First-principles data

compound  system  method  remark  infrared intensity (per cell, summed over both in-plane directions) [km/mol]
H-passivated Si(100)-2×1 surface made up of H–Si–Si–H dimers  band of the umbrella of CH3 bonded to N (one mode per cell) at the reacting site after the step Si-H* + Hf(NEtMe)4 → Si-NEtMe* + HfH(NEtMe)3, lateral cell size 1.2 nm²  DFT-PBEsol  not checked against measurements; the product may have lower forms; rough, from few k-points  15